Formula; Space group; Case; Theory; Remark; Result
trigonal Li2H6PtO6; P-3, no. 147; freestanding sheet, 2-layer slab; LDA; -; electron affinity 1.7 eV
tetragonal Ru4MoHf5; P4/mmm, no. 123; (101) facet, 12.6 Å thick; BEEF-vdW; -; workfunction 3.9 eV
MnCa2I6; -; tellurium at the iodine position (TeI) in a sheet, 1 of 24 replaced; HSEsol; -; E_vac − E_VBM 6.6 eV
monoclinic VHfO4; P21/c, no. 14; (001) facet, 14.6 Å thick; HSE06; -; E_vac − E_VBM 5.3 eV
cubic CoSnGe; F-43m, no. 216; (110) facet, 18.7 Å thick; r2SCAN+rVV10; -; workfunction 4.7 eV
RbBrF; Fmmm; -; r2SCAN; -; V/N 27 Å3/atom
orthorhombic Ir2Si; Pnma, no. 62; (001) facet, 3.8 Å thick; r2SCAN; -; workfunction 4.8 eV
cubic Al12Ni; Im-3, no. 204; (001) facet, 3.7 Å thick; HSE06; -; density of states within about 0.2 eV of the Fermi energy 0.284 states/eV per atom
tetragonal SnZn2Sc2; P4/mbm, no. 127; (100) facet, 6.8 Å thick; PBEsol; -; γ_surf 1.3 J m⁻²
MoCrAs3P; Cm; -; PET-OMat-S (machine-learned potential); -; V/N 16 Å3/atom
rhombohedral SrLi4As2; R-3m, no. 166; (11-20) facet, 6.6 Å thick; PBEsol; -; electron affinity 3.4 eV
orthorhombic Sn4RhLa2; Amm2, no. 38; (010) facet, 11.5 Å thick; r2SCAN+SOC; doubtful: it includes the strain energy of another functional's geometry; γ_surf 1.1 J m⁻²